{"formula": "monoclinic hafnium(IV) oxide", "case": "lithium atom occupying a hafnium lattice site (LiHf), total magnetic moment 1 μB for q = -2 and 0 μB for q = -3", "xc": "DD-r²SCAN", "remark": "one charge is never the lowest (negative U); from an extrapolated curve; such values missed their lab check", "energy released on relaxing charge state -2 from the equilibrium geometry of charge state -3 to its own [eV]": 1.42, "Huang–Rhys factor S for relaxation in charge state -2 from the geometry of charge state -3": 39}
{"formula": "Si (elemental silicon)", "case": "substitutional nitrogen atom (NSi), total magnetic moment 0 μB for q = +1 and 1 μB for q = 0", "xc": "DFT (r2SCAN)", "remark": "from an extrapolated curve; such values missed their lab check", "energy released on relaxing charge state +1 from the equilibrium geometry of charge state 0 to its own [eV]": 0.46, "Huang–Rhys factor S for relaxation in charge state +1 from the geometry of charge state 0": 13}
{"formula": "β-trisilicon tetranitride", "sg": "P6₃/m", "case": "rhodium interstitial (Rhᵢ), total magnetic moment 1 μB for q = 0 and 0 μB for q = -1", "xc": "DFT (r2SCAN)", "remark": "such values missed their lab check", "energy released on relaxing charge state 0 from the equilibrium geometry of charge state -1 to its own [eV]": 1.03, "Huang–Rhys factor S for relaxation in charge state 0 from the geometry of charge state -1": 46, "effective vibrational quantum ħΩ at charge 0 along the generalized coordinate Q between charge states 0 and -1 [meV]": 18, "energy released on relaxing charge state -1 from the equilibrium geometry of charge state 0 to its own [eV]": 1.19, "Huang–Rhys factor S for relaxation in charge state -1 from the geometry of charge state 0": 47, "effective vibrational quantum ħΩ at charge -1 along the generalized coordinate Q between charge states 0 and -1 [meV]": 22}